Formula	System	Method	Remark	Result
elementary step Rh(PF₃)* → Rh* + PF₃* over the (111) facet of rhodium with phosphorus preadsorbed at 6.0 atoms nm⁻²	slab area 1.01 × 10⁻¹⁴ cm² per cell	harmonic transition-state theory on optB88-vdW//rev-vdW-DF2	the same calculation in rev-vdW-DF2 missed its lab check on clean surfaces' barriers; the barrier may be too high, as the path starts above the reactants' lowest state	log10 of the forward rate constant in s⁻¹ (200 °C) 3.6; log10 of the forward rate constant in s⁻¹ (300 °C) 5.1; log10 of the forward rate constant in s⁻¹ (400 °C) 6.1
reaction SiN(C(CH3)(NCH(CH3)2))(CH(CH3)2)* → iPr-amd* + Si* on Ni/Si-terminated NiSi(010) (axes b < a < c)	iPr-amd: N,N'-diisopropylacetamidinate	harmonic transition-state theory on r²SCAN+rVV10//rev-vdW-DF2	the same calculation in rev-vdW-DF2 missed its lab check on barriers; the surface itself rearranges	log10 of the forward rate constant in s⁻¹ (200 °C) 7.6; log10 of the forward rate constant in s⁻¹ (300 °C) 8.4; log10 of the forward rate constant in s⁻¹ (400 °C) 9.0; log10 of the backward rate constant in s⁻¹ (300 °C, per site at unit coverages) 5.3
RuF* + H* → Ru* + HF* on RuAl(110) (mixed Al/Ru termination)	-	harmonic transition-state theory on RPBE//rev-vdW-DF2	the saddle is only one stage's, and another may be higher; DFT didn't follow the whole path	log10 of the forward rate constant in s⁻¹ (200 °C, per site at unit coverages) -4.8; log10 of the forward rate constant in s⁻¹ (300 °C, per site at unit coverages) -1.6; log10 of the forward rate constant in s⁻¹ (400 °C, per site at unit coverages) 0.6; log10 of the backward rate constant in s⁻¹ (300 °C, per site at unit coverages) 10.6
SiH₃CH₃* → SiH₂CH₃* + H* on a CoSi(100) slab (Co/Si-terminated) with a preadsorbed EtCp coverage of 1.9 nm⁻²	slab area 1.56 × 10⁻¹⁴ cm² per cell	harmonic transition-state theory on rev-vdW-DF2	this method missed its lab check on clean surfaces' barriers; it may split as it lands	log10 of the forward rate constant in s⁻¹ (200 °C) 11.8; log10 of the forward rate constant in s⁻¹ (300 °C) 12.0; log10 of the forward rate constant in s⁻¹ (400 °C) 12.1